First-principles data

rhombohedral indium gallium zinc oxide (ZnInGaO4) (space group R3m), vacant Ga lattice site, modeled as ordered, 1 x 10^20 defects per cm^3 of charge -3, ignoring phonon scattering by free carriers, mean over all directions; PBEsol (partly with r²SCAN force constants) + T-matrix and Boltzmann transport (remark: the same calculation in r2SCAN missed its lab check on dopants that give free carriers; the defect's scattering is probably a little low; the real, disordered material conducts heat much less well; a lower structure may have been missed; this charge state may not be the stable one); lattice contribution to the thermal conductivity at 200 K: 24.3 W/(m K); lattice contribution to the thermal conductivity at 400 K: 12.2 W/(m K); lattice contribution to the thermal conductivity at 600 K: 8.26 W/(m K)
3C-silicon carbide (space group F-43m), Sr on the Si site, defect charge +2, spin moment 2 μ_B, concentration 1·10²⁰ cm⁻³, neglecting scattering by free electrons and holes; HSE06 (partly with r²SCAN force constants) + T-matrix and Boltzmann transport (remark: the same calculation in r2SCAN missed its lab check on dopants that give free carriers; the defect's scattering is probably a little low; leaves out scattering by the defect's spin or reorientation; may not be converged in the phonon mesh; from a small supercell, whose images affect the defect strongly); lattice contribution to the thermal conductivity at 200 K: 216 W/(m K); lattice contribution to the thermal conductivity at 400 K: 150 W/(m K); lattice contribution to the thermal conductivity at 600 K: 115 W/(m K)
zinc-blende gallium phosphide (space group F-43m), O on the P site, q = -1, defect density 1×10²⁰ cm⁻³, without phonon-carrier scattering; PBEsol (partly with r²SCAN force constants) + T-matrix and Boltzmann transport (remark: the same calculation in r2SCAN missed its lab check on dopants that give free carriers; the defect's scattering is probably a little low; from a small supercell, whose images affect the defect strongly); lattice contribution to the thermal conductivity at 200 K: 58.0 W/(m K); lattice contribution to the thermal conductivity at 400 K: 31.8 W/(m K); lattice contribution to the thermal conductivity at 600 K: 22.4 W/(m K)
diamond-cubic germanium (space group Fd-3m), Al interstitial defect, q = +1, defect density 1×10²⁰ cm⁻³, without phonon-carrier scattering; PBEsol (partly with r²SCAN force constants) + T-matrix and Boltzmann transport (remark: the same calculation in r2SCAN missed its lab check on dopants that give free carriers; from a small supercell, whose images affect the defect strongly; the host's gap nearly or wholly closes in this functional); lattice contribution to the thermal conductivity at 200 K: 51.5 W/(m K); lattice contribution to the thermal conductivity at 400 K: 27.0 W/(m K); lattice contribution to the thermal conductivity at 600 K: 18.1 W/(m K)
cubic boron phosphide, Al on the B site, defect conc. 1E20/cm³, charge 0; HSE06 (partly with r²SCAN force constants) + T-matrix and Boltzmann transport (remark: the same calculation in r2SCAN missed its lab check); lattice contribution to the thermal conductivity at 200 K: 411 W/(m K); lattice contribution to the thermal conductivity at 400 K: 178 W/(m K); lattice contribution to the thermal conductivity at 600 K: 122 W/(m K)
zinc-blende gallium arsenide, Cu on the Ga site, q = -2, defect density 1×10²⁰ cm⁻³, without phonon-carrier scattering; PBEsol (partly with r²SCAN force constants) + T-matrix and Boltzmann transport (remark: the same calculation in r2SCAN missed its lab check on dopants that give free carriers; the defect's scattering is probably a little low; the change in the bonds probably reaches beyond the atoms calculated); lattice contribution to the thermal conductivity at 200 K: 46.0 W/(m K); lattice contribution to the thermal conductivity at 400 K: 22.4 W/(m K); lattice contribution to the thermal conductivity at 600 K: 14.4 W/(m K)
zinc-blende GeSi (space group F-43m), V on Si's site, ordered model, charge -1, 2 unpaired electrons, no free-carrier scattering, 1e20 defects/cm³; r²SCAN + T-matrix and Boltzmann transport (remark: this method missed its lab check on dopants that give free carriers; leaves out scattering by the defect's spin or reorientation; the real, disordered material conducts heat much less well); lattice contribution to the thermal conductivity at 200 K: 71.3 W/(m K); lattice contribution to the thermal conductivity at 400 K: 41.6 W/(m K); lattice contribution to the thermal conductivity at 600 K: 31.1 W/(m K)
monoclinic zirconia (space group P21/c), vacant Zr lattice site, direction-averaged, q = -4, n_def = 1e20 cm⁻³, carrier-phonon scattering not included; PBEsol (partly with r²SCAN force constants) + T-matrix and Boltzmann transport (remark: the same calculation in r2SCAN missed its lab check on dopants that give free carriers; the defect's scattering is probably a little low; the change in the bonds probably reaches beyond the atoms calculated; the host's anharmonic force constants fit less well than usual; a lower structure may have been missed; this charge state may not be the stable one); lattice contribution to the thermal conductivity at 200 K: 9.18 W/(m K); lattice contribution to the thermal conductivity at 400 K: 5.79 W/(m K); lattice contribution to the thermal conductivity at 600 K: 4.41 W/(m K)